Calculated properties

Calculations on a vacancy of Zn next to interstitial H in wurtzite ZnO (P63mc) (charge 0, spin 1/2, about C1 symmetry, nucleus: Zn with 4 O at 1.94 to 2.00 Å, 2.0 Å from the atom with the most spin, the lower in isotropic coupling's size of 2 such) with PBEsol on HSE06 geometries (remark: the isotropic part lacks core polarization) yield an isotropic ⁶⁷Zn hyperfine coupling a of -12.2 MHz and an axial ⁶⁷Zn hyperfine coupling b (A∥ = a + 2b) of -1.61 MHz.